Formula  Space group  System  Theory  Volume [Å³/atom]
tetragonal CrOsHgZn  P4mm, #99  at 8 GPa  DFT-PBEsol  14.6